Computed values

rhombohedral Ca3YSc3Te8 (#166)
functional: r2SCAN+rVV10
DOS at the Fermi level: 0.38 per eV per atom

monoclinic Pt7Al3 (#12)
functional: r²SCAN
Drude plasma energy ħΩ_p: 3.35 eV
root-mean-square Fermi velocity: 4.09 ×10⁵ m/s
ρλ: 19.8 ×10⁻¹⁶ Ω m²
minimum plasma frequency: 2.98 eV
highest plasma frequency ω_p in any direction: 3.91 eV
figure of merit ρλ along the optimal transport axis: 15.6 ×10⁻¹⁶ Ω m²

Ti2MoZn (P4/mmm)
functional: r²SCAN
NN Ti–Mo separation: 2.69 Å
NN Ti–Zn separation: 2.77 Å

V4W2Al3 (P-1)
functional: r²SCAN
calculated energy band gap: 0.0 eV